Simulation summary

Compound; Symmetry; System; Functional; Remark; γ_surf [J/m²]
Ru2ScKO6; Imm2; (100) surface plane, 5.6 Å thick; PBEsol; doubtful; 0.8
Cu2HgSiS4; I-42m; (100) surface, 8.1 Å film; PBEsol; -; 0.7